DFT results

Crystal & Space group & Case & Theory & Remark & Result \\
\hline
bixbyite In₂O₃ & Ia-3, cubic & N_O–Mg_In, defect charge +1, C1 point symmetry & DFT-r2SCAN & - & d(N–O) at the defect 1.383 Å; average Mg–O bond length over 2 bonds to the defect Mg 2.020 Å; net spin magnetic moment 1 Bohr magnetons \\
zircon-type HfSiO₄ & - & N_O–Al_Si, defect charge +3, C1 point symmetry & RPBE at r2SCAN's lattice & - & d(N–O) at the defect 1.176 Å \\
HfZrO4 & Pc & Ga on Hf's site next to N on O's site, polar orthorhombic phase, Hf and Zr in alternate (001) planes, charge +3, at a 3-fold site of O, C1 symmetry & RPBE at r2SCAN's lattice & further local modes may be missing & shortest N–O bond length at the defect 1.322 Å \\